First-principles data

O vacancy with two H inside, in amorphous InGaZnO (cation ratio In:Ga:Zn = 10:1:1), mean over sites by DD-PBE0 + transition-state theory with r²SCAN prefactors (remark: a learned potential made the glass; not checked against measurements; in r2SCAN it would probably ionise first at some sites; a larger cell would probably lower r2SCAN's barrier at most sites) -> log10 of the lowest-barrier hop's rate per second (charge 0, from two H on metals to one H on metal and a hydroxyl, at 100 °C) -5.5, log10 of the lowest-barrier hop's rate per second (charge 0, from two H on metals to one H on metal and a hydroxyl, at 250 °C) -0.1, log10 of the lowest-barrier hop's rate per second (charge 0, from two H on metals to one H on metal and a hydroxyl, at 400 °C) 2.9
interstitial H₂ in amorphous InGaZnO_x (In:Ga:Zn = 1:1:2), mean over sites beside voids by HSE06 (relaxed in HSE06) + transition-state theory with r²SCAN prefactors (remark: a learned potential made the glass; not checked against measurements) -> log10 of the lowest-barrier hop's rate per second (charge 0, from H2 to one H on metal and a hydroxyl, at 100 °C) 5.6, log10 of the lowest-barrier hop's rate per second (charge 0, from H2 to one H on metal and a hydroxyl, at 250 °C) 7.3, log10 of the lowest-barrier hop's rate per second (charge 0, from H2 to one H on metal and a hydroxyl, at 400 °C) 8.3